Computed values

According to r²SCAN on HSE06 geometries, the (Sn_Hf–Sc_Hf) defect complex in monoclinic hafnium oxide in P21/c, No. 14 (charge 0, spin 1/2, about C1 symmetry, nucleus: O with 3 Hf at 2.04 to 2.19 Å, 2.69 Å from the atom with the most spin) has a net unpaired spin inside the atomic Voronoi polyhedron of 0.076 electrons.
According to r²SCAN+rVV10, S/Si(100), coverage 1.7 S nm⁻², adsorbed on the clean p(2×2) buckled-dimer reconstruction (1.18 nm^2 surface supercell) has a pre-modification mean Bader charge of surface Si that becomes bonded to 1 added S of -0.01 e, an avg. Bader partial charge, surface Si carrying 1 added S, after modification of 0.47 e, a mean Si–Si back-bond length before modification, for back bonds that stay intact, surface Si bonded to 1 of the added S of 2.352 Å and a mean Si–Si back-bond length after modification, intact back bonds of surface Si bonded to 1 added S of 2.328 Å.
According to r²SCAN+rVV10, the reaction N-H* + MgCp2 → N-Mg(C5H5)* + CpH (first ligand exchange) on TiN(111), with a full layer of NH in the places of the next N (periodic surface cell, 0.93 nm²) (remark: this method missed its lab check on barriers) has a ΔE‡ (from an intermediate) of 0.68 eV, a relative energy of the transition state (zero = separated reactants) of 0.09 eV, a reverse barrier from the adsorbed products of 1.26 eV and an overall reaction barrier, maximum energy rise from any state to a subsequent state, including product desorption of 0.68 eV.
At the TASK on r²SCAN+rVV10 geometries level, 2H-MoSe2 (P63/mmc) with Te on 2.08% of the Se sites (6.7×10²⁰ cm⁻³) (bulk layered crystal, periodic array of neutral dopants, at the undoped r2SCAN+rVV10 lattice, no spin-orbit coupling) (remark: not checked against measurements) shows a number of free carriers per dopant atom in the host bands of 0.00.
According to ωB97M-V/C-PCM//B3LYP-D4, the aqueous cleavage of the Ge-O bond of Ge(OH)3-OSiH3 (a cluster model of SiGe's oxide) by H3PO4 (6 further explicit waters, etchant at 1 mol/L, associative path) (remark: this method missed its lab check) has a Gibbs free energy change from the separated reactants to the product complex at 25 °C of 51.4 kJ/mol.
According to ωB97M-V/C-PCM//B3LYP-D4, H3O⁺-assisted Ge–O bond scission of Ge(OH)3-OH by aqueous HF (associative mechanism, not the lowest pathway located, 3 additional explicit waters, preformed etchant complex at 1 mol/L) (remark: this method missed its lab check) has a ΔG‡(25 °C, largest rise from reactants or any earlier minimum) of 37.1 kJ/mol.
According to HSE06 on r²SCAN geometries, an O atom (bonded to 2 In and 1 Ga; 3.78 Å from the defect) at interstitial H (charge +1; as a hydroxyl; nearest metals In at 2.6 Å, In at 2.6 Å, Ga at 2.6 Å, Ga at 2.7 Å and In at 3.0 Å) in amorphous phase of In-Ga-Zn-O with 3:2:1 cation stoichiometry (remark: such values missed their lab check; a learned potential made the glass; the sign means little, as η is near 1) has a nuclear quadrupole coupling constant C_Q of ¹⁷O of -3.73 MHz.
According to r²SCAN+rVV10//rev-vdW-DF2, Rh(C2H4)2* → Rh(C2H4)* + C2H4* on AlCl-precovered (5.9 nm⁻²) Al/Rh-terminated RhAl(110) (cell cross-section 1.01 nm^2) (remark: the same calculation in rev-vdW-DF2 missed its lab check on clean surfaces' barriers; an adsorbed state may be short-lived; the barrier may be too high, as the path starts above the reactants' lowest state; the layer rearranges into a higher form than its reference, and a lower one may exist; the barrier may be too low, as DFT didn't follow the whole path) has a reverse reaction barrier with respect to separately adsorbed products of 3.62 eV.
At the ωB97X-D3(BJ) level, gaseous Se(NH2)(NEt2) (name: amido(diethylamido)selenium) shows a center-to-ligand Se-N separation of 1.834 Å and a θ_N-Se-N of 106 °.
According to PBEsol on rescaled r²SCAN geometries, S trapped at a vacancy of Ni in Ni2Si in Pnma (the lowest of the inequivalent Ni sites, S next to 8 Ni, one Si atom moved from its own site to a site of Ni, including the vacancy's formation, S taken from S2 gas, removed Ni referred to the pure element) (remark: not checked against measurements) has a heat of solution without zero-point correction of 2.18 eV and a solution energy including r2SCAN zero-point energy of 2.22 eV.
At the RPBE//rev-vdW-DF2 level, the reaction SiCl2F2* → SiClF2* + Cl* on Co/Si-terminated CoSi2(110) (remark: the reactant is unbound in this method, so this means little) shows a reaction barrier measured from the adsorbed reactant of 0.90 eV.
At the TASK level, Si on C's site near the interface of SiO2 on the polar faces of 4H-SiC (model 3) (0.5 Å into the 4H-SiC from interface 2, the C face, (000-1), of 4H-SiC against SiO2, at a site bonded to 4 Si) (remark: one site in one model; shallow levels aren't counted; includes a wider rearrangement of the stack) shows an equilibrium charge state for E_F = E_VBM of 4H-SiC of 1 e and an equilibrium defect charge with E_F aligned to the bottom of the conduction band of 4H-SiC of 0.00 e.
At the PBEsol ΔSCF on HSE06 geometries level, a Ga atom (bonded to 3 N at 1.97 to 2.02 Å; 1.9 Å from the defect's centre; 3.4 Å into the Al0.25Ga0.75N from the interface at the Ga face (0001) of Al0.25Ga0.75N) at an N vacancy (charge 0; spin moment 1 μB; 4.0 Å into the Al0.25Ga0.75N from the interface at the Ga face (0001) of Al0.25Ga0.75N) in a stack of Al2O3 on Al0.25Ga0.75N(0001) (remark: atoms' shifts narrowly missed their lab check; one small model of the interface; the glass has partly ordered; the mean of any spin-split line) shows a Ga 2p BE shift (reference: mean line position inside defect-free Al0.25Ga0.75N) of -0.27 eV.
According to r²SCAN ΔSCF on r²SCAN+rVV10 geometries, a C atom (in C4F3; bonded to 2 C, and to N of the surface) of reacted hexafluorobutadiene (split into 3 × F (on Al) and C4F3 (on Al and N)) on bare AlN(10-10) (coverage 1.08 per nm²) (remark: not checked against measurements; other products may be lower) has an initial-state part of the C 1s shift (relative to C bonded to 2 C and F in gaseous C4F6) of -0.54 eV.
At the r²SCAN with HSE06 band edges level, N_i in hafnium silicate in I41/amd, No. 141 (under the most favourable growth conditions for the dopant, Δμ_N = -1.03 eV relative to the elemental phase) (remark: a lower state may be missing; not checked against measurements) shows an E_form at the VBM (q = +3) of 0.43 eV, an E_form at the VBM (q = +2) of 3.17 eV, an E_form at the VBM (q = 0) of 6.62 eV, an E_form at the VBM (q = -1) of 9.67 eV, an E_form at the VBM (q = -2) of 15.15 eV and an E_form at the VBM (q = -3) of 19.19 eV.
At the harmonic transition-state theory on optB88-vdW//rev-vdW-DF2 level, the reaction AlH3(N(CH3)3)* → AlH3* + N(CH3)3* on Al-terminated Al3Ti(110) precovered with 3.6 N(CH3)2 per nm² (cell cross-section 1.4 nm^2) (remark: the same calculation in rev-vdW-DF2 missed its lab check on clean surfaces' barriers; getting through the layer probably has a higher barrier; no saddle, as the path falls straight to the products; may be too fast, as any rise to the separated fragments isn't counted) shows a log10 of the reactive sticking coefficient at 300 °C, neglecting site blocking by the layer of -0.2.
At the r²SCAN+rVV10 level, an α-In2Se3-type In2Se2Te monolayer ordered Se-In-Se-In-Te upward (relaxed starting from the polar arrangement, bottom metal 4-fold, top metal 6-fold coordinated) (remark: not checked against measurements; rough, as the gap is nearly or fully closed; another form is lower than the polar one) shows a vertical centre-to-centre distance between the highest and lowest atoms of 6.87 Å, a vertical position of the middle anion relative to the mean of the two metal heights (positive up) of 0.436 Å, a vertical 2D polarization (up is positive) of -8.76 pC/m and an electrostatic potential step ΔV (upper minus lower vacuum) of -0.989 V.
At the r²SCAN+rVV10//rev-vdW-DF2 level, the net deposition reaction ZrCl4 (g) + 2 SiH3CH3 (g) -> ZrSi2 (s) + 2 CH4 (g) + 4 HCl (g) (remark: this method missed its lab check, putting depositions too far uphill) shows an electronic energy of reaction of 2.88 eV, a Gibbs free energy change at 200 °C for gaseous reactants and products each at 1 bar of 1.40 eV, a Gibbs free energy change at 300 °C for gaseous reactants and products each at 1 bar of 1.09 eV and a Gibbs free energy change at 400 °C for gaseous reactants and products each at 1 bar of 0.77 eV.
At the HSE06 ΔSCF on r²SCAN+rVV10 geometries level, an F atom (in F5Mo; bonded to Mo, and to Zn of the surface; F-Mo 2.09 Å, F-surface Zn 1.91 Å) of reacted MoF6 (split into F5MoO (with O from the slab, on Zn) and F (on Zn)) on wurtzite ZnO(10-10) fluorinated to 11.9 F/nm² (adsorbed at a surface density of 0.75 × 10¹⁴ per cm²) (remark: not checked against measurements; the surface is metastable, as it has a lower form; other products may be lower) shows a F 1s core-level shift (CLS) from the line of F bound to Mo in gas-phase MoF6 of -1.70 eV.
At the optB88-vdW//rev-vdW-DF2 level, splitting of chemisorbed SiHF2 into adsorbed SiF2 and a hydrogen adatom on Si-terminated Mo5Si3(110) (remark: the same calculation in rev-vdW-DF2 missed its lab check) shows a reaction barrier measured from the adsorbed reactant of 0.80 eV.
According to RPBE on r²SCAN geometries, Li_i in tantalum diboride in P6/mmm, No. 191 (remark: not checked against measurements; it pushes an atom of B off its site) has a Li defect formation energy (reference: elemental bulk Li) of 5.70 eV.
At the BEEF-vdW on rev-vdW-DF2 geometries level, an ordered monolayer of the aminosilane C11H19NSi (O-H* + R-SiMe2(NMe2) → O-SiMe2R* + HNMe2, R = benzyl) on 4H-SiC (0001) bearing a single OH on each uppermost Si atom (packing density 2.44 molecules/nm², 1 per supercell) (remark: not checked against measurements; on the hexagonally stacked one of this polytype's two terraces) shows a grafting energy per molecule from the vapour onto the ungrafted surface (favourable when negative) of -0.06 eV.
According to r²SCAN+rVV10, a gain peak (mostly the C-H stretch of CH3 bonded to N) in the infrared difference spectrum (after less before, reacting groups only, field normal to the surface, 20 cm-1 line width) of the step N-H* + Hf(NMe2)4 → N-Hf(NMe2)3* + HNMe2 on amorphous Si3N4 with 4.3 NH2 and 4.3 NH per nm² (1.2 nm² cell) (remark: not checked against measurements; one small patch, and a learned potential made the glass; the product may have lower forms) has an IR intensity gained per cell (single-line equivalent at equal height) of 22 km/mol.
At the HISS level, the (H_i–Ga_Al) defect complex in α-alumina (total spin moment of 0 μB in the -1 charge state and 1 μB in the -2 charge state) (remark: from an extrapolated curve; such barriers missed their lab check, and real ones can be far lower) shows a Marcus-theory energy barrier to electron capture, initial charge -1 of 0.13 eV.
According to r²SCAN+rVV10, Ge_Al in Al2SbAs in P-4m2, No. 115 (atomically ordered alloy) has a germanium Bader net charge at a total defect charge of +1 of 0.29 e.
At the rev-vdW-DF2 level, SiCl3 on Si-terminated Mo3Si(110) with 11.8 O atoms per nm² preadsorbed (cell cross-section 1.35 nm^2) (remark: the surface itself rearranges; the layer has a lower arrangement that the search missed) shows a nearest-neighbour distance from adsorbate Si to surface Si of 2.41 Å and a longest Cl–Si bond in the adsorbed species of 2.07 Å.
According to DFT-HSE06, Fe_i in gallium arsenide (total spin moment of 4 μB in the +2 charge state and 3 μB in the +1 charge state, with a metastable structure in the +1 charge state) (remark: such barriers missed their lab check, and real ones can be far lower) has a Marcus-theory energy barrier to electron capture, initial charge +2 of 1.22 eV and a Marcus hole-capture barrier, q = +1 of 0.06 eV.
According to r²SCAN with semicore states, an O atom (bonded to 1 In, 2 Ga and 1 Zn at 1.92 to 2.28 Å) in InGaZnO4 (amorphous, quench rate = 3 K/ps) (pristine, quenched model 6) (remark: such values missed their lab check; a learned potential made the glass) has a nuclear quadrupole coupling constant C_Q of ¹⁷O of 2.70 MHz.
According to DFT-r2SCAN, an unsupported (010) film with a thickness of 0.62 nm, made of titanium disilicide in Fddd, No. 70 (shortest axis: a, longest axis: c, atomic layers: 9, termination: Si on both faces (cut 0.72 Å above the next Ti layer), top-face adsorbate: ordered O, coverage: 4.9 atoms/nm², temperature: 300 K, transport direction: [10-1]) (remark: not checked against measurements; very sensitive to the Fermi level) has a width-normalized ballistic conductance at ΔE_F = -0.2 eV of 1.44 G₀/nm, a width-normalized ballistic conductance at ΔE_F = -0.1 eV of 1.01 G₀/nm, a width-normalized ballistic conductance at ΔE_F = +0.1 eV of 2.30 G₀/nm and a width-normalized ballistic conductance at ΔE_F = +0.2 eV of 2.81 G₀/nm.
At the PBEsol ΔSCF on r²SCAN+rVV10 geometries level, a Ru atom (in O3Ru; bonded to 3 O, and to In of the surface) of reacted RuO4 (split into O3Ru (on In and P) and O (on In and P)) on bare InP(110) (coverage 0.68 per nm²) (remark: not checked against measurements; other products may be lower; less sure, as electrons probably drifted into a level that the hole pulls down; less sure for a transition metal in a compound) shows a Ru 3d5/2 binding energy shift relative to Ru bonded to 4 O in gas-phase RuO4 of -9.07 eV.
According to HSE06 at r²SCAN's lattice, the (O_i–H_i) defect complex in cubic yttrium oxide in Ia-3, No. 206 (charge -1, C1 symmetry, local vibrational mode: the highest of 5, mainly a stretch of O-H) (remark: rough, as the stretch pulls hard on its neighbours) has a harmonic frequency ω of 2864 cm^-1.
At the optB88-vdW//rev-vdW-DF2 level, HCl(ads) → Cl(ads) + H(ads) on Ir(111) with 7.8 Cl atoms per nm² preadsorbed (cell cross-section 1.03 nm^2) (remark: the same calculation in rev-vdW-DF2 missed its lab check on clean surfaces' barriers; the search may have missed a lower arrangement of the layer) shows a reaction barrier measured from the adsorbed reactant of 0.68 eV, a reverse reaction barrier with respect to separately adsorbed products of 0.70 eV and an energy of the activated complex relative to the reactant in the gas phase of 0.42 eV.